Computed values

[PET-OMat-S (machine-learned potential)] trigonal Al2B2P3N in P3m1, No. 156: volume = 14 Å³/atom